Calculated properties

Cr₂SnTeO₈ in Cmmm, (112) facet, terminated by 4 O over Cr₂SnTe | r2SCAN+U | surface energy: 1.77 J/m²
KSrPO₄ in Pnma, (101) facet, terminated by 2 O over K | r2SCAN meta-GGA | surface energy: 0.65 J/m²
SrPtAs in P6₃/mmc, (101̄2) facet, terminated by PtAs over 2 Sr | r2SCAN meta-GGA | surface energy: 0.77 J/m²
SrAu₂Al in Pnma, (101) facet, terminated by Au over Sr and Au | r2SCAN meta-GGA | surface energy: 0.94 J/m²
CuInGa₄Se₈ in P4̄2m, (001) facet, terminated by a half-occupied layer of Cu over 2 Se | r2SCAN+rVV10 | surface energy: 0.39 J/m²
Ba₂InGaO₅ in Imma, (011) facet, terminated by a half-occupied layer of In over O | r2SCAN meta-GGA | surface energy: 1.11 J/m²
Ba₂MnTeO₆ in Fm3̄m, (110) facet, terminated by 2 O over Ba₂MnTeO₂ | r2SCAN+U | surface energy: 1.14 J/m²
BaCu₂Ga in R3̄m, (0001) facet, terminated by a half-occupied layer of Ba over Cu | r2SCAN meta-GGA | surface energy: 0.76 J/m²
Mn2CrSbO6 in P21/c, (101) surface, ending in O over O, O and Mn2CrSb | r2SCAN+U | surface energy: 1.22 J/m²
CoCrO4 in Cmcm, (011) surface, ending in 4 O over Cr | r2SCAN+U | surface energy: 0.50 J/m²
delafossite CuScO₂ in R3̄m, (112̄0) facet, terminated by CuScO₂ over CuScO₂ | r2SCAN meta-GGA | surface energy: 1.21 J/m²
tetragonal tungsten bronze Ba₃Ta₅O₁₅, (100) facet, terminated by TaO (out of TaO₂) over O (out of TaO₂), Ba, O, O, TaO, O, O, BaTaO, O, O, TaO, O, O, Ba and TaO₂ | r2SCAN meta-GGA | surface energy: 1.47 J/m²
Sc₂RuAl₃ in P6₃/mmc, (101̄1) facet, terminated by a half-occupied layer of Ru over 2 Al | r2SCAN meta-GGA | surface energy: 1.84 J/m²
Ba3LaIrO6 in R-3c, (10-11) surface, ending in half a plane of Ir over O | r2SCAN meta-GGA | surface energy: 1.06 J/m²
Rb₂Li₂GeO₄ in P1̄, (101) facet, terminated by Li over 2 Rb | r2SCAN meta-GGA | surface energy: 0.38 J/m²
ZnSe₂O₅ in C2/c, (010) facet, terminated by 2 O over ZnO | r2SCAN meta-GGA | surface energy: 0.34 J/m²
C15 ZrFe₂ in Fd3̄m, (110) facet, terminated by a half-occupied layer of Fe over ZrFe | r2SCAN meta-GGA | surface energy: 2.51 J/m²
Ba₂Pd₂Ga₃ in C2/m, (201̄) facet, terminated by Ba over Ga | r2SCAN meta-GGA | surface energy: 0.68 J/m²
Pd₅InP in P4/mmm, (112) facet, terminated by 2 Pd over PdInP | r2SCAN meta-GGA | surface energy: 1.37 J/m²
Cu₅Zn₂Ga₂ in C2/m, (010) facet, terminated by Cu₅Zn₂Ga₂ over Cu₅Zn₂Ga₂ | r2SCAN meta-GGA | surface energy: 1.22 J/m²
SrCu(SeO3)2 in C2/c, (100) surface, ending in O over Se | r2SCAN meta-GGA | surface energy: 0.21 J/m²
CrVO4-type InPO₄, (112) facet, terminated by O over O and O | r2SCAN meta-GGA | surface energy: 0.76 J/m²
GaVO₂ in R3̄m, (0001) facet, terminated by a half-occupied layer of Ga over O | r2SCAN meta-GGA | surface energy: 0.62 J/m²
tetragonal WSi₂, (110) facet, terminated by WSi₂ over WSi₂ | r2SCAN meta-GGA | surface energy: 2.44 J/m²
Mg(NH₃)(H₅BN)₂ in P2₁/c, (100) facet, terminated by a half-occupied layer of H over N | r2SCAN+rVV10 | surface energy: 0.18 J/m²
Ca₂RhPtZn in Imm2, (010) facet, terminated by Ca over RhPtZn | r2SCAN meta-GGA | surface energy: 0.91 J/m²
In₃AlO₆ in R3̄, (213̄4) facet, terminated by In₂O₃ over In₂Al₂O₆ | r2SCAN meta-GGA | surface energy: 1.38 J/m²
trirutile-type Bi₂MgO₆, (110) facet, terminated by 3 O over Bi₄Mg₂O₆ | r2SCAN meta-GGA | surface energy: 1.03 J/m²
SrAlSiH in P3m1, (112̄0) facet, terminated by SrAlSiH over SrAlSiH | r2SCAN meta-GGA | surface energy: 1.00 J/m²
MoO(HSO₄)(SO₄) in P2₁/c, (100) facet, terminated by O over O and S | r2SCAN+U+rVV10 | surface energy: 0.17 J/m²
α-Ga₂O₃, (011̄2) facet, terminated by O over Ga | r2SCAN meta-GGA | surface energy: 1.53 J/m²
Pr(SO4)Cl in P21/c, (11-2) surface, ending in O over O | r2SCAN meta-GGA | surface energy: 0.41 J/m²